Formula & System & Theory & Remark & In 3d binding energy relative to the average for indium in the defect-free film [eV] \\
\hline
low-density amorphous structure of InGaZnO4 at 4.75 grams per cubic centimetre & In atom (neighbours O at 2.03, 2.10, 2.15 and 2.23 Å; H at 1.83 Å; nearest metal Ga at 2.96 Å; 1.83 Å from the defect) at an O vacancy holding one H (charge +1; as H on metal; the missing O was bonded to 3 In; nearest metals In at 1.9 Å, In at 2.1 Å, In at 2.1 Å, Zn at 3.2 Å and Zn at 3.4 Å) & r2SCAN ΔSCF & not checked against measurements; a learned potential made the glass; without the cell's charged background, about 0.2 eV higher per unit of positive charge & -0.06 \\